crystal & space group & theory & net magnetic moment μ [μB/atom] \\
\hline
MnNi$_{2}$Zn$_{2}$ & P4/m & r2SCAN & 0.76 \\